First-principles data

At the PBEsol level, CrPO5 (space group Cc) shows a largest on-site spin moment of 0.787 μB.
At the r2SCAN level, the (001) surface of FeB-type LaSi (space group Pnma, #62) (t_film = 12.0 Å) shows a nearest-neighbor distance averaged over all atoms of 2.779 Å, a film thickness measured between the outermost atomic centers of 10.49 Å and a minimum interatomic distance of 2.471 Å.
According to r²SCAN+rVV10, a neutral Cr-on-Hf antisite in Hf-Cr-Al compound HfCrAl6 (space group P4/mmm, #123) (32-atom host supercell, chemical potentials taken from the elemental phases) has a ΔEf of 1.73 eV.
According to HSEsol, the (001) surface of manganese boride (MnB) (space group Cmcm, #63) (t_film = 8.8 Å) (remark: doubtful: it includes the strain energy of another functional's geometry) has a surface energy σ of 2.81 J m⁻².